Relaxed structures from a DFT study of a neutral Te atom on Si's site in clean Si(001)-2×1

They can include metastable forms and reference structures, such as a clean host or a free molecule. Learned potentials proposed many of the starting structures, and made any amorphous part.

A slab (H32Si223Te), relaxed in r2SCAN+rVV10 with the first 64 atoms held:
256
Lattice="15.3748 0 0 0 15.3748 0 0 0 32.5" pbc="T T F"
H 1.133 1.922 6
H 2.711 1.922 6
H 4.977 1.922 6
H 6.554 1.922 6
H 8.82 1.922 6
H 10.398 1.922 6
H 12.664 1.922 6
H 14.242 1.922 6
H 1.133 5.766 6
H 2.711 5.766 6
H 4.977 5.766 6
H 6.554 5.766 6
H 8.82 5.766 6
H 10.398 5.766 6
H 12.664 5.766 6
H 14.242 5.766 6
H 1.133 9.609 6
H 2.711 9.609 6
H 4.977 9.609 6
H 6.554 9.609 6
H 8.82 9.609 6
H 10.398 9.609 6
H 12.664 9.609 6
H 14.242 9.609 6
H 1.133 13.453 6
H 2.711 13.453 6
H 4.977 13.453 6
H 6.554 13.453 6
H 8.82 13.453 6
H 10.398 13.453 6
H 12.664 13.453 6
H 14.242 13.453 6
Si 0 1.922 6.968
Si 3.844 1.922 6.968
Si 7.687 1.922 6.968
Si 11.531 1.922 6.968
Si 0 5.766 6.968
Si 3.844 5.766 6.968
Si 7.687 5.766 6.968
Si 11.531 5.766 6.968
Si 0 9.609 6.968
Si 3.844 9.609 6.968
Si 7.687 9.609 6.968
Si 11.531 9.609 6.968
Si 0 13.453 6.968
Si 3.844 13.453 6.968
Si 7.687 13.453 6.968
Si 11.531 13.453 6.968
Si 0 0 8.327
Si 3.844 0 8.327
Si 7.687 0 8.327
Si 11.531 0 8.327
Si 0 3.844 8.327
Si 3.844 3.844 8.327
Si 7.687 3.844 8.327
Si 11.531 3.844 8.327
Si 0 7.687 8.327
Si 3.844 7.687 8.327
Si 7.687 7.687 8.327
Si 11.531 7.687 8.327
Si 0 11.531 8.327
Si 3.844 11.531 8.327
Si 7.687 11.531 8.327
Si 11.531 11.531 8.327
Si 1.922 0 9.68
Si 5.766 0 9.688
Si 9.61 0 9.68
Si 13.453 0 9.688
Si 1.922 3.843 9.681
Si 5.765 3.844 9.688
Si 9.609 3.844 9.681
Si 13.453 3.844 9.688
Si 1.922 7.687 9.68
Si 5.766 7.687 9.688
Si 9.61 7.687 9.68
Si 13.453 7.687 9.688
Si 1.922 11.531 9.681
Si 5.765 11.531 9.688
Si 9.609 11.531 9.681
Si 13.453 11.531 9.688
Si 1.922 1.921 11.036
Si 5.766 1.922 11.05
Si 9.609 1.922 11.036
Si 13.453 1.922 11.05
Si 1.922 5.765 11.035
Si 5.765 5.766 11.05
Si 9.609 5.766 11.036
Si 13.453 5.766 11.05
Si 1.922 9.609 11.035
Si 5.765 9.609 11.05
Si 9.609 9.609 11.036
Si 13.453 9.609 11.049
Si 1.922 13.454 11.036
Si 5.766 13.453 11.05
Si 9.609 13.453 11.036
Si 13.453 13.453 11.05
Si 0.008 1.921 12.401
Si 3.836 1.921 12.402
Si 7.696 1.921 12.401
Si 11.523 1.922 12.402
Si 0.008 5.766 12.401
Si 3.835 5.766 12.402
Si 7.696 5.766 12.401
Si 11.522 5.765 12.401
Si 0.008 9.609 12.401
Si 3.835 9.61 12.402
Si 7.695 9.609 12.401
Si 11.523 9.61 12.401
Si 0.008 13.453 12.401
Si 3.836 13.454 12.402
Si 7.696 13.453 12.401
Si 11.523 13.453 12.402
Si 0.009 0 13.761
Si 3.829 0 13.762
Si 7.696 0 13.762
Si 11.515 0 13.761
Si 0.017 3.843 13.759
Si 3.834 3.843 13.761
Si 7.704 3.843 13.759
Si 11.522 3.844 13.761
Si 0.009 7.687 13.76
Si 3.827 7.688 13.76
Si 7.696 7.687 13.761
Si 11.514 7.688 13.76
Si 0.016 11.531 13.759
Si 3.834 11.532 13.761
Si 7.704 11.531 13.759
Si 11.522 11.532 13.761
Si 1.919 0 15.146
Si 5.763 0 15.097
Si 9.605 0 15.147
Si 13.448 0 15.093
Si 1.925 3.844 15.146
Si 5.771 3.843 15.091
Si 9.613 3.843 15.146
Si 13.459 3.843 15.092
Si 1.917 7.688 15.146
Si 5.76 7.687 15.093
Si 9.604 7.687 15.146
Si 13.447 7.687 15.091
Si 1.925 11.531 15.146
Si 5.77 11.532 15.091
Si 9.613 11.531 15.146
Si 13.459 11.532 15.092
Si 5.769 1.924 16.444
Si 13.453 1.922 16.441
Si 5.764 5.764 16.439
Si 13.453 5.765 16.438
Si 5.764 9.611 16.439
Si 13.453 9.609 16.439
Si 5.769 13.451 16.444
Si 13.453 13.453 16.441
Si 1.922 1.922 16.516
Si 9.61 1.922 16.517
Si 1.92 5.765 16.517
Si 9.608 5.765 16.516
Si 1.92 9.61 16.516
Si 9.608 9.61 16.516
Si 1.922 13.453 16.516
Si 9.61 13.453 16.517
Si 3.883 1.923 17.837
Si 7.651 1.924 17.843
Si 11.571 1.921 17.838
Si 15.336 1.921 17.838
Si 3.882 5.764 17.836
Si 7.645 5.763 17.836
Si 11.571 5.762 17.835
Si 15.333 5.766 17.837
Si 3.882 9.61 17.837
Si 7.645 9.612 17.836
Si 11.57 9.611 17.835
Si 15.333 9.609 17.838
Si 3.884 13.451 17.837
Si 7.651 13.451 17.843
Si 11.571 13.452 17.838
Si 15.336 13.454 17.837
Si 3.926 0 19.192
Si 7.655 0 19.2
Si 11.615 -0.001 19.195
Si 15.34 0 19.198
Si 3.878 3.845 19.199
Si 7.613 3.848 19.204
Si 11.566 3.842 19.198
Si 15.291 3.844 19.194
Si 3.924 7.687 19.193
Si 7.644 7.687 19.188
Si 11.616 7.687 19.187
Si 15.338 7.688 19.198
Si 3.878 11.531 19.198
Si 7.613 11.528 19.204
Si 11.566 11.532 19.198
Si 15.291 11.532 19.194
Si 1.954 0.001 20.431
Si 9.642 -0.001 20.435
Si 1.889 3.846 20.433
Si 9.589 3.85 20.449
Si 1.952 7.688 20.433
Si 9.634 7.686 20.41
Si 1.889 11.532 20.433
Si 9.588 11.523 20.449
Si 5.792 0.001 20.668
Si 13.481 0 20.672
Si 5.738 3.841 20.672
Si 13.423 3.843 20.67
Si 5.79 7.688 20.669
Si 13.478 7.688 20.67
Si 5.738 11.533 20.672
Si 13.423 11.532 20.67
Si 1.919 1.923 21.764
Si 9.611 1.919 21.771
Si 1.917 5.768 21.767
Si 9.614 5.788 21.758
Si 1.917 9.61 21.767
Si 9.613 9.585 21.758
Si 1.919 13.454 21.765
Si 9.611 13.454 21.771
Si 5.76 1.918 22.074
Si 13.448 1.921 22.075
Si 5.753 5.767 22.075
Si 13.442 5.765 22.07
Si 5.753 9.608 22.074
Si 13.442 9.611 22.07
Si 5.759 13.457 22.073
Si 13.448 13.454 22.076
Si 7.824 5.619 23.24
Si 7.824 9.755 23.24
Si 3.727 1.814 23.313
Si 11.418 1.814 23.322
Si 0.108 2.027 23.31
Si 7.792 2.017 23.306
Si 0.102 5.657 23.31
Si 3.725 5.874 23.318
Si 11.406 5.885 23.309
Si 3.725 9.502 23.317
Si 11.405 9.492 23.308
Si 0.102 9.715 23.309
Si 0.107 13.345 23.312
Si 7.792 13.357 23.306
Si 3.728 13.563 23.313
Si 11.418 13.563 23.322
Si 2.843 3.843 24.047
Si 10.527 3.848 24.021
Si 0.982 7.686 24.049
Si 2.844 11.533 24.047
Si 10.525 11.529 24.021
Si 0.989 15.373 24.049
Si 8.686 0 24.054
Si 8.309 3.844 24.731
Si 8.308 11.531 24.731
Si 3.21 0.001 24.772
Si 10.904 0.001 24.778
Si 0.622 3.842 24.768
Si 3.204 7.688 24.774
Te 8.273 7.687 24.777
Si 0.623 11.529 24.768
Si 11.013 7.689 24.857

A slab (H32Si223Te), relaxed in r2SCAN+rVV10 with the first 64 atoms held:
256
Lattice="15.3748 0 0 0 15.3748 0 0 0 32.5" pbc="T T F"
H 1.133 1.922 6
H 2.711 1.922 6
H 4.977 1.922 6
H 6.554 1.922 6
H 8.82 1.922 6
H 10.398 1.922 6
H 12.664 1.922 6
H 14.242 1.922 6
H 1.133 5.766 6
H 2.711 5.766 6
H 4.977 5.766 6
H 6.554 5.766 6
H 8.82 5.766 6
H 10.398 5.766 6
H 12.664 5.766 6
H 14.242 5.766 6
H 1.133 9.609 6
H 2.711 9.609 6
H 4.977 9.609 6
H 6.554 9.609 6
H 8.82 9.609 6
H 10.398 9.609 6
H 12.664 9.609 6
H 14.242 9.609 6
H 1.133 13.453 6
H 2.711 13.453 6
H 4.977 13.453 6
H 6.554 13.453 6
H 8.82 13.453 6
H 10.398 13.453 6
H 12.664 13.453 6
H 14.242 13.453 6
Si 0 1.922 6.968
Si 3.844 1.922 6.968
Si 7.687 1.922 6.968
Si 11.531 1.922 6.968
Si 0 5.766 6.968
Si 3.844 5.766 6.968
Si 7.687 5.766 6.968
Si 11.531 5.766 6.968
Si 0 9.609 6.968
Si 3.844 9.609 6.968
Si 7.687 9.609 6.968
Si 11.531 9.609 6.968
Si 0 13.453 6.968
Si 3.844 13.453 6.968
Si 7.687 13.453 6.968
Si 11.531 13.453 6.968
Si 0 0 8.327
Si 3.844 0 8.327
Si 7.687 0 8.327
Si 11.531 0 8.327
Si 0 3.844 8.327
Si 3.844 3.844 8.327
Si 7.687 3.844 8.327
Si 11.531 3.844 8.327
Si 0 7.687 8.327
Si 3.844 7.687 8.327
Si 7.687 7.687 8.327
Si 11.531 7.687 8.327
Si 0 11.531 8.327
Si 3.844 11.531 8.327
Si 7.687 11.531 8.327
Si 11.531 11.531 8.327
Si 1.922 0 9.679
Si 5.765 0 9.688
Si 9.609 0 9.68
Si 13.453 0 9.688
Si 1.922 3.844 9.681
Si 5.766 3.844 9.688
Si 9.61 3.844 9.681
Si 13.453 3.844 9.688
Si 1.922 7.687 9.68
Si 5.765 7.687 9.688
Si 9.609 7.687 9.68
Si 13.453 7.687 9.688
Si 1.922 11.531 9.681
Si 5.766 11.531 9.688
Si 9.61 11.531 9.681
Si 13.453 11.531 9.688
Si 1.922 1.921 11.035
Si 5.766 1.921 11.05
Si 9.609 1.921 11.036
Si 13.453 1.922 11.05
Si 1.922 5.766 11.035
Si 5.766 5.766 11.05
Si 9.61 5.766 11.036
Si 13.453 5.766 11.05
Si 1.922 9.609 11.036
Si 5.766 9.609 11.05
Si 9.61 9.609 11.036
Si 13.453 9.609 11.05
Si 1.922 13.454 11.035
Si 5.766 13.453 11.05
Si 9.609 13.453 11.036
Si 13.453 13.453 11.05
Si 0.008 1.92 12.401
Si 3.835 1.921 12.401
Si 7.696 1.921 12.401
Si 11.523 1.921 12.402
Si 0.008 5.766 12.402
Si 3.835 5.766 12.401
Si 7.696 5.765 12.401
Si 11.523 5.766 12.402
Si 0.009 9.609 12.402
Si 3.835 9.609 12.401
Si 7.696 9.609 12.401
Si 11.523 9.609 12.402
Si 0.008 13.454 12.401
Si 3.835 13.454 12.401
Si 7.696 13.453 12.401
Si 11.523 13.454 12.401
Si 0.013 0 13.763
Si 3.834 0 13.762
Si 7.704 0 13.761
Si 11.521 0 13.763
Si 0.011 3.842 13.758
Si 3.827 3.844 13.758
Si 7.697 3.843 13.76
Si 11.515 3.843 13.759
Si 0.016 7.687 13.762
Si 3.835 7.688 13.761
Si 7.705 7.687 13.76
Si 11.523 7.688 13.762
Si 0.011 11.532 13.758
Si 3.827 11.532 13.758
Si 7.697 11.531 13.76
Si 11.515 11.532 13.759
Si 1.924 0 15.147
Si 5.771 0 15.094
Si 9.613 0 15.149
Si 13.454 0 15.098
Si 1.918 3.843 15.145
Si 5.759 3.842 15.09
Si 9.605 3.843 15.146
Si 13.45 3.841 15.088
Si 1.926 7.687 15.148
Si 5.772 7.687 15.092
Si 9.614 7.687 15.147
Si 13.458 7.687 15.096
Si 1.918 11.532 15.145
Si 5.759 11.533 15.09
Si 9.605 11.532 15.146
Si 13.45 11.533 15.088
Si 5.765 1.923 16.441
Si 13.45 1.925 16.443
Si 5.767 5.763 16.438
Si 13.456 5.759 16.438
Si 5.767 9.612 16.437
Si 13.456 9.615 16.438
Si 13.449 13.449 16.444
Si 5.765 13.452 16.441
Si 1.92 1.922 16.517
Si 9.608 1.923 16.518
Si 1.922 5.763 16.516
Si 9.613 5.764 16.516
Si 1.922 9.612 16.516
Si 9.613 9.611 16.516
Si 1.92 13.453 16.517
Si 9.608 13.452 16.518
Si 3.882 1.919 17.836
Si 7.646 1.924 17.839
Si 11.567 1.926 17.843
Si 15.333 1.925 17.838
Si 3.885 5.763 17.835
Si 7.649 5.76 17.834
Si 11.576 5.757 17.835
Si 15.336 5.763 17.838
Si 3.885 9.612 17.835
Si 7.649 9.615 17.834
Si 11.576 9.617 17.835
Si 15.336 9.612 17.838
Si 11.567 13.448 17.843
Si 3.882 13.456 17.836
Si 7.647 13.451 17.84
Si 15.333 13.45 17.839
Si 3.877 0 19.2
Si 7.601 0.001 19.192
Si 11.564 0 19.193
Si 15.291 0 19.192
Si 3.925 3.84 19.193
Si 7.661 3.844 19.205
Si 11.604 3.844 19.212
Si 15.334 3.844 19.202
Si 3.875 7.687 19.19
Si 7.61 7.688 19.179
Si 11.59 7.687 19.174
Si 15.294 7.688 19.192
Si 3.924 11.534 19.193
Si 7.661 11.531 19.205
Si 11.603 11.53 19.212
Si 15.334 11.531 19.203
Si 1.888 0 20.433
Si 9.576 0.001 20.423
Si 1.951 3.843 20.432
Si 1.892 7.688 20.432
Si 9.599 7.688 20.387
Si 1.951 11.532 20.432
Si 9.633 3.847 20.47
Si 9.633 11.527 20.471
Si 5.736 0 20.674
Si 13.423 0 20.666
Si 5.796 3.832 20.667
Si 13.476 3.848 20.682
Si 5.741 7.687 20.653
Si 13.433 7.687 20.671
Si 5.796 11.542 20.667
Si 13.476 11.527 20.683
Si 9.669 5.806 21.749
Si 1.921 1.922 21.766
Si 9.6 1.907 21.777
Si 1.92 5.764 21.764
Si 1.92 9.611 21.766
Si 9.669 9.568 21.75
Si 1.921 13.453 21.766
Si 9.6 13.469 21.776
Si 5.769 1.918 22.085
Si 13.455 1.916 22.073
Si 5.734 5.768 22.053
Si 13.437 5.77 22.083
Si 5.733 9.606 22.054
Si 13.438 9.603 22.083
Si 5.769 13.457 22.085
Si 13.456 13.459 22.073
Si 7.819 5.74 23.19
Si 7.818 9.632 23.191
Si 0.111 1.813 23.314
Si 7.798 1.776 23.333
Si 3.73 2.029 23.314
Si 11.423 2.001 23.312
Si 3.722 5.655 23.32
Si 11.403 5.811 23.322
Si 0.105 5.872 23.306
Si 0.105 9.5 23.308
Si 11.404 9.562 23.322
Si 3.722 9.721 23.321
Si 3.73 13.347 23.314
Si 11.422 13.377 23.31
Si 0.112 13.559 23.314
Si 7.798 13.598 23.332
Si 2.847 0.001 24.05
Si 0.989 3.845 24.047
Si 0.989 11.527 24.049
Si 10.516 0.002 24.083
Si 8.721 3.775 24.055
Si 2.846 7.688 24.053
Si 8.716 11.597 24.055
Si 10.928 3.885 24.645
Si 10.924 11.491 24.637
Si 0.628 -0.001 24.771
Si 8.292 -0.001 24.83
Si 3.211 3.84 24.777
Si 0.625 7.685 24.764
Te 8.422 7.685 24.828
Si 11.137 7.687 24.77
Si 3.211 11.537 24.778

A slab (H32Si223Te), relaxed in r2SCAN+rVV10 with the first 64 atoms held:
256
Lattice="15.3748 0 0 0 15.3748 0 0 0 32.5" pbc="T T F"
H 1.133 1.922 6
H 2.711 1.922 6
H 4.977 1.922 6
H 6.554 1.922 6
H 8.82 1.922 6
H 10.398 1.922 6
H 12.664 1.922 6
H 14.242 1.922 6
H 1.133 5.766 6
H 2.711 5.766 6
H 4.977 5.766 6
H 6.554 5.766 6
H 8.82 5.766 6
H 10.398 5.766 6
H 12.664 5.766 6
H 14.242 5.766 6
H 1.133 9.609 6
H 2.711 9.609 6
H 4.977 9.609 6
H 6.554 9.609 6
H 8.82 9.609 6
H 10.398 9.609 6
H 12.664 9.609 6
H 14.242 9.609 6
H 1.133 13.453 6
H 2.711 13.453 6
H 4.977 13.453 6
H 6.554 13.453 6
H 8.82 13.453 6
H 10.398 13.453 6
H 12.664 13.453 6
H 14.242 13.453 6
Si 0 1.922 6.968
Si 3.844 1.922 6.968
Si 7.687 1.922 6.968
Si 11.531 1.922 6.968
Si 0 5.766 6.968
Si 3.844 5.766 6.968
Si 7.687 5.766 6.968
Si 11.531 5.766 6.968
Si 0 9.609 6.968
Si 3.844 9.609 6.968
Si 7.687 9.609 6.968
Si 11.531 9.609 6.968
Si 0 13.453 6.968
Si 3.844 13.453 6.968
Si 7.687 13.453 6.968
Si 11.531 13.453 6.968
Si 0 0 8.327
Si 3.844 0 8.327
Si 7.687 0 8.327
Si 11.531 0 8.327
Si 0 3.844 8.327
Si 3.844 3.844 8.327
Si 7.687 3.844 8.327
Si 11.531 3.844 8.327
Si 0 7.687 8.327
Si 3.844 7.687 8.327
Si 7.687 7.687 8.327
Si 11.531 7.687 8.327
Si 0 11.531 8.327
Si 3.844 11.531 8.327
Si 7.687 11.531 8.327
Si 11.531 11.531 8.327
Si 1.922 0 9.681
Si 5.766 0 9.688
Si 9.609 0 9.68
Si 13.452 0 9.688
Si 1.922 3.844 9.681
Si 5.766 3.844 9.688
Si 9.61 3.844 9.68
Si 13.453 3.844 9.688
Si 1.922 7.687 9.681
Si 5.766 7.687 9.688
Si 9.609 7.687 9.68
Si 13.453 7.687 9.688
Si 1.922 11.531 9.682
Si 5.766 11.531 9.688
Si 9.61 11.531 9.68
Si 13.453 11.531 9.687
Si 1.922 1.922 11.037
Si 5.767 1.922 11.049
Si 9.609 1.922 11.035
Si 13.452 1.922 11.049
Si 1.922 5.766 11.037
Si 5.767 5.766 11.049
Si 9.61 5.766 11.036
Si 13.452 5.765 11.049
Si 1.922 9.609 11.037
Si 5.767 9.609 11.049
Si 9.61 9.609 11.036
Si 13.452 9.609 11.049
Si 1.921 13.453 11.038
Si 5.766 13.453 11.049
Si 9.609 13.453 11.035
Si 13.451 13.453 11.048
Si 0.007 1.921 12.401
Si 3.837 1.922 12.4
Si 7.696 1.921 12.401
Si 11.522 1.922 12.402
Si 0.006 5.765 12.401
Si 3.837 5.766 12.401
Si 7.696 5.765 12.402
Si 11.523 5.766 12.402
Si 0.007 9.609 12.402
Si 3.838 9.609 12.401
Si 7.696 9.609 12.401
Si 11.523 9.61 12.402
Si 0.004 13.453 12.4
Si 3.838 13.454 12.401
Si 7.696 13.452 12.401
Si 11.522 13.454 12.401
Si 0.009 0 13.76
Si 3.837 0.001 13.76
Si 7.705 -0.001 13.76
Si 11.52 0.001 13.761
Si 0.006 3.843 13.76
Si 3.83 3.844 13.759
Si 7.698 3.843 13.761
Si 11.514 3.844 13.76
Si 0.012 7.686 13.761
Si 3.837 7.687 13.761
Si 7.706 7.687 13.76
Si 11.522 7.688 13.761
Si 0.006 11.532 13.758
Si 3.832 11.531 13.76
Si 7.698 11.531 13.761
Si 11.515 11.532 13.76
Si 5.773 -0.001 15.094
Si 9.613 -0.001 15.148
Si 13.451 0.003 15.099
Si 1.918 3.842 15.14
Si 5.764 3.841 15.094
Si 9.605 3.843 15.148
Si 13.446 3.844 15.095
Si 1.925 7.687 15.141
Si 5.774 7.687 15.094
Si 9.614 7.689 15.147
Si 13.455 7.688 15.098
Si 1.918 11.533 15.137
Si 5.766 11.531 15.096
Si 9.606 11.532 15.147
Si 13.446 11.533 15.093
Si 1.923 15.371 15.137
Si 5.768 1.92 16.443
Si 13.44 1.927 16.45
Si 5.771 5.764 16.442
Si 13.448 5.764 16.445
Si 5.774 9.608 16.445
Si 13.452 9.612 16.443
Si 5.772 13.454 16.445
Si 13.451 13.454 16.444
Si 1.911 1.917 16.503
Si 9.608 1.921 16.518
Si 1.92 5.765 16.509
Si 9.613 5.766 16.516
Si 1.92 9.613 16.504
Si 9.614 9.611 16.518
Si 1.925 13.452 16.509
Si 9.611 13.453 16.518
Si 3.871 1.901 17.818
Si 7.652 1.916 17.844
Si 15.331 1.922 17.833
Si 3.883 5.764 17.828
Si 7.655 5.764 17.84
Si 11.566 5.765 17.847
Si 15.337 5.767 17.832
Si 3.88 9.618 17.823
Si 7.658 9.614 17.845
Si 11.571 9.619 17.844
Si 15.34 9.617 17.831
Si 3.885 13.448 17.834
Si 7.654 13.451 17.844
Si 11.569 13.455 17.842
Si 15.342 13.455 17.829
Si 11.557 1.928 17.855
Si 11.563 0 19.205
Si 15.296 0 19.188
Si 3.893 3.825 19.163
Si 7.658 3.843 19.199
Si 15.324 3.845 19.189
Si 11.582 3.852 19.224
Si 3.866 7.695 19.175
Si 7.632 7.684 19.201
Si 11.579 7.691 19.196
Si 15.3 7.693 19.183
Si 3.933 11.528 19.196
Si 7.667 11.532 19.208
Si 11.608 11.538 19.209
Si 15.352 11.539 19.19
Si 3.873 15.367 19.194
Si 7.617 15.371 19.209
Si 1.933 3.836 20.424
Si 1.895 7.698 20.431
Si 1.96 11.534 20.434
Si 1.89 15.371 20.436
Si 9.606 3.823 20.502
Si 9.605 7.725 20.457
Si 9.64 11.542 20.466
Si 9.589 15.351 20.46
Si 5.77 3.788 20.62
Si 5.733 7.728 20.636
Si 13.431 -0.001 20.662
Si 13.47 3.852 20.673
Si 13.439 7.701 20.662
Si 5.805 11.523 20.673
Si 13.497 11.547 20.66
Si 5.733 15.354 20.665
Si 1.896 5.764 21.739
Si 9.753 5.801 21.744
Si 1.915 1.921 21.762
Si 9.609 1.885 21.803
Si 1.943 9.614 21.769
Si 9.651 9.628 21.796
Si 9.616 13.449 21.803
Si 1.929 13.452 21.771
Si 5.542 5.744 21.902
Si 13.485 9.626 22.05
Si 5.743 1.901 22.064
Si 13.455 1.92 22.057
Si 13.46 5.785 22.061
Si 5.79 9.611 22.094
Si 5.774 13.438 22.078
Si 13.464 13.463 22.069
Si 7.754 1.674 23.316
Si 0.105 1.814 23.31
Si 3.718 2.023 23.307
Si 11.442 1.999 23.321
Si 3.666 5.644 23.319
Si 0.109 5.877 23.303
Si 0.128 9.51 23.302
Si 7.844 9.55 23.306
Si 3.75 9.716 23.319
Si 11.476 9.744 23.288
Si 3.741 13.339 23.314
Si 11.445 13.362 23.317
Si 7.799 13.54 23.324
Si 0.117 13.56 23.311
Si 11.461 5.713 23.357
Te 7.736 5.815 23.413
Si 8.92 3.525 23.896
Si 0.985 3.843 24.039
Si 2.846 7.699 24.047
Si 1.001 11.535 24.049
Si 8.732 11.552 23.994
Si 2.857 15.364 24.045
Si 10.53 15.362 24.015
Si 10.629 7.757 24.061
Si 0.638 0 24.762
Si 3.204 3.827 24.784
Si 11.015 3.834 24.806
Si 0.627 7.69 24.76
Si 3.222 11.53 24.773
Si 10.933 11.541 24.754
Si 8.326 15.313 24.811
Si 8.467 7.944 24.975
